Compound; Symmetry; Case; Functional; Remark; Result
the reaction Hf(N(CH3)2)(Cp)* → Hf(N(CH3)2)* + (Cp)* on Si-terminated HfSi(210) (axes b < c < a); -; -; r2SCAN+rVV10//rev-vdW-DF2; "the same calculation in rev-vdW-DF2 missed its lab check; the saddle has no imaginary mode on a rigid slab; a much lower path may exist"; ETS − EIS, with the adsorbed reactant as initial state 2.43 eV
cubic Y2O3; Ia-3; Bi on Y's site, charge +1, spin 1/2, on the Y site with 6 O at a mean 2.28 Å, about S6 symmetry, nucleus: Bi with 6 O at 2.25 to 2.26 Å, part of the defect and with the most spin; HSE; "this charge is never the stable one; the isotropic part lacks core polarization"; "A_iso(²⁰⁹Bi) 26647 MHz; anisotropic ²⁰⁹Bi hyperfine constant b (A∥ = a + 2b) 2.67 MHz"
perfect crystal of fluorite CoSi2; -; uniaxial tensile strain perpendicular to (111) at 0 K, no Poisson contraction or shear, minimal cell precluding slip, positive in tension; GGA-PBEsol; -; tensile stress at 30% strain 27.9 GPa
amorphous SiO2 with 4.1 OH/nm²; -; "band of the O-H stretch of hydrogen-bonded OH bonded to Si (the lower in wavenumber of 2 such; one mode per cell) at the reacting site before the step O-H* + O-Si(nPr)Cl2* → (O)2Si(nPr)Cl* + HCl (earlier: Si(nPr)Cl3 binds at O-H and loses Cl as HCl), supercell cross-section 1.5 nm²"; rev-vdW-DF2; one small patch, and a learned potential made the glass; average length of the stretching bonds 0.989 Å
zinc-blende Si0.5Ge0.5; -; V_Ge-O_i complex, an ordered alloy, charge 0, C2v symmetry, local vibrational mode: the 2nd highest of 5, mostly of atoms other than the defect's O; PBEsol at r2SCAN's lattice; -; ω_harm (64-site cell, 1 k-point) 519 1/cm
monoclinic ZrO2; P21/c; Be on Zr's site, charge -1, spin 1/2, about C1 symmetry, nucleus: Zr with 7 O at 2.04 to 2.27 Å, 2.27 Å from the atom with the most spin; PBEsol on HSE06 geometries; "this charge is never the stable one; the isotropic part is numerically unsure by about 3 MHz; the isotropic part lacks core polarization"; isotropic hyperfine parameter a for zirconium-91 5.35 MHz
the reaction CH3OH* → CH3* + OH* on Mo(110) precovered with 6.2 I per nm²; -; 1.12 nm² cell; harmonic transition-state theory on RPBE//rev-vdW-DF2; "only an estimate, as no saddle converged; the reactant is unbound in this method, so this means little"; "log10 of the rate constant of the forward reaction in s⁻¹ at 200 °C 3.6; log10 of the rate constant of the forward reaction in s⁻¹ at 300 °C 5.5; log10 of the rate constant of the forward reaction in s⁻¹ at 400 °C 6.8"
amorphous InGaZnO_x (In/Ga/Zn molar ratio 4/1/1); -; "Zn atom (bonded to 4 O and 1 H; to 4 O without the defect; 1.84 Å from the defect) at interstitial H (charge -1; as H on metal; nearest metals Ga at 1.6 Å, Zn at 1.8 Å, In at 2.5 Å, Zn at 2.7 Å and Ga at 3.1 Å)"; HSE06 on r2SCAN geometries; "such values missed their lab check; a learned potential made the glass; usually not the lowest form at this charge; includes a lasting rearrangement of the glass"; zinc-67 quadrupolar coupling C_Q -18.5 MHz
amorphous InGaZnO_x (In/Ga/Zn molar ratio 3/2/1); -; "O atom (bonded to 2 In and 1 Ga; 3.57 Å from the defect) at interstitial H (charge -1; as H on metal; nearest metals Ga at 1.7 Å, In at 2.1 Å, In at 2.1 Å, In at 2.9 Å and Ga at 3.2 Å)"; HSE06 on r2SCAN geometries; "such values missed their lab check; a learned potential made the glass; usually not the lowest form at this charge"; C_Q (e²qQ/h) of ¹⁷O 5.41 MHz
α-Al₂O₃; #167; Al-site Bi, charge +1, spin 1/2, about C3 symmetry, nucleus: Al with 6 O at 1.84 to 1.98 Å, 3.23 Å from the atom with the most spin, mean of 3 alike; DD-PBE0 on HSE06 geometries; -; "e²qQ/h of ²⁷Al 3.24 MHz; spin density integrated over the atom's Voronoi cell -0.001 electrons"
clean (2 × 1) Si(001) surface; -; "band of the antisymmetric Ge-Si stretch of Si bonded to two Cl and two Ge (mixed with the skeletal bend at Si bonded to two Cl and two Ge; one mode per cell) at the reacting site after the step SiCl2(g) → SiCl2* (at neighbouring atoms of two dimers in one row (bare Ge and bare Ge)), supercell cross-section 2.4 nm²"; GGA-PBEsol; "not checked against measurements; the product may have lower forms; rough, from few k-points"; IIR per cell (in-plane, x + y) 31 km/mol
amorphous In2O3; -; "In atom (bonded to 4 O; 3.90 Å from the defect) at an O vacancy (charge +2; the missing O was bonded to 4 In; nearest metals In at 2.2 Å, In at 2.6 Å, In at 2.7 Å, In at 2.8 Å and In at 3.6 Å)"; LAK on r2SCAN geometries; "such values missed their lab check, which had only other elements; a learned potential made the glass; includes a lasting rearrangement of the glass"; ¹¹⁵In NMR quadrupolar coupling parameter C_Q 276 MHz
reaction HfH(Cp)* → HfH* + (Cp)* on Hf/N-terminated HfN(100); -; -; rev-vdW-DF2; this method missed its lab check; ETS − EIS, with the adsorbed reactant as initial state 1.88 eV
3C-gallium phosphide; -; Si_Ga-Si_Ga complex, charge +1, C2v symmetry, local vibrational mode: the highest of 6, shared by the defect's Si and Si; RPBE at r2SCAN's lattice; -; ω_harm (64-site cell, 1 k-point) 444 1/cm
diamond(001) (2×1), H-covered apart from the site; -; reaction SiH3* → SiH3(g) (desorption of a radical) at a surface C atom, H on an adjacent C, 1.01 nm² surface cell; ωB97M-V//r2SCAN+rVV10; not checked against measurements; desorption energy 3.94 eV
amorphous-phase WO3; -; reaction W-O + H2O → W-OH + H-O of one molecule with one W-O bond, one typical bond, r = 1.94 Å, θ(W–O–W) = 121°, nearest neighbors of attacked W: 6 O, of leaving O: 2 W; r2SCAN on r2SCAN+rVV10 geometries; "barely checked against measurements; a learned potential made the glass; other bonds change too; its cells are open ones, with large voids; probably about 0.2 eV too low, to judge by coupled cluster on molecules; the search is unsure in glasses with a metal; the highest of 2 saddles; includes the molecule's move from another atom, where it may react more easily; a higher saddle may lie on the way"; Ea (from the molecule's lowest state next to the bond) 1.46 eV
GaAl7N8; Cm; interstitial Mn, an ordered alloy; r2SCAN with HSE06 band edges; a lower state may be missing; "ZPL (e⁻ capture at q = +2) 2.70 eV; relaxation energy for electron capture in charge state +2 0.55 eV; mean phonon energy ħω for electron capture at q = +2 85 meV; lower bound on the HR factor for electron capture at charge +2 6.5; classical activation energy for non-radiative electron capture by a centre of charge +2 2.11 eV; PL band width W(300 K) for electron capture by the +2 state 0.53 eV"
β-gallium oxide; C2/m; Li_Ga-V_O complex, charge +2, spin 1, on the Ga site with 4 O at a mean 1.84 Å and the O site with 3 Ga at a mean 1.91 Å, about Cs symmetry, nucleus: Ga with 6 O at 1.94 to 2.12 Å, 3.45 Å from the atom with the most spin, mean of 2 alike; r2SCAN on HSE06 geometries; "the isotropic part lacks core polarization; in a test radical the isotropic part was over 25% off the all-electron value"; "gallium-69 contact hyperfine constant -8.29 MHz; dipolar hyperfine coupling T(⁶⁹Ga) (A∥ = A_iso + 2T) 0.21 MHz"
β-Si3N4(0001) at surface densities of 6.0 F nm⁻² and 6.0 NH nm⁻²; -; etch step (*N)2(*NH)SiF + HCl(g) → (*N)(*NH)SiClF + *NH (HCl breaking the Si-N back bond (to *N)), supercell cross-section 1.50 nm²; HSE06-D3(BJ)//r2SCAN+rVV10; "r2SCAN+rVV10 missed its lab check on barriers; a higher saddle may lie on the way; the saddle covers only a later part of the step"; "energy barrier from the adsorbed reactants to the transition state 1.74 eV; transition-state energy relative to the separated reactants 1.46 eV; effective activation energy Ea,eff (greatest rise from any state to any later state) 1.74 eV"
bare W(110) slab; -; Ru atom (bonded to 4 C, and to 4 W of the surface) of intact adsorbed (benzene)(1,3-cyclohexadiene)ruthenium, θ = 0.88 nm⁻²; PBEsol ΔSCF on r2SCAN+rVV10 geometries; "not checked against measurements; partly dissociated, with a bond stretched by over 18%; less sure for a transition metal in a compound"; core-level Ru 3d5/2 binding-energy shift (relative to Ru bonded to 10 C in gaseous Ru(C6H6)(chd), after adding the adsorbate-free surface's work function) -0.91 eV
aqueous-phase intermediate of Si-Ge bond breaking in cluster SiH(GeH3)2-GeH3 (SiGe model) by H2O, H3PO4-assisted; -; "3 further explicit waters, etchant at 1 mol/L, direct path with no adduct; at this point: with the bond broken and a new group on the center"; ωB97M-V/SMD//B3LYP-D4; -; "intrinsic atomic orbital (IAO) charge on the Si center 0.74 e; charge of the departing Ge atom in the intrinsic atomic orbital basis -0.27 e; Wiberg bond order of the new Si–O bond 0.72"
4H-SiC; P63mc; Ca on Si's site, 4H polytype, charge +1, spin 3/2, on the quasi-cubic site of Si, about Cs symmetry, nucleus: Si with 4 C at 1.86 to 1.89 Å, 1.86 Å from the atom with the most spin, mean of 6 alike; HSE; "a state with opposed spins is lower; the ground state is unsure"; "spin density integrated over the atom's Voronoi cell 0.002 electrons; local s-channel spin population (PAW-sphere projection) -0.003 electrons; integrated p spin density inside the atomic PAW sphere -0.008 electrons; atomic d spin population ρd (PAW sphere) 0.009 electrons"
zinc-blende GaAs; F-43m; Si on As's site next to Si on As's site, charge -1, spin 1/2, about C2v symmetry, nucleus: As with 4 Ga at 2.45 to 2.46 Å, 8.05 Å from the atom with the most spin, mean of 2 alike; HSE; "probably depends on the cell's size; the isotropic part lacks core polarization; in a test radical the isotropic part was over 25% off the all-electron value"; "A_iso(⁷⁵As) 1.61 MHz; ⁷⁵As anisotropic hyperfine constant b (A∥ = a + 2b) 8.29 MHz"
wurtzite AlN with 16.7% Mg and 16.7% Hf on the cation sublattice; -; +3% biaxially strained (0001) film, disorder represented by a single Al32Mg8Hf8N48 SQS, concerted polarization flip through the flat-layered hexagonal structure; HSE06 on r2SCAN+rVV10 geometries; -; calculated band gap (at the transition state) 2.05 eV